cubic antiperovskite InNi3C; SevenNet-l3i5 (machine-learned potential); formation energy -0.08 eV atom⁻¹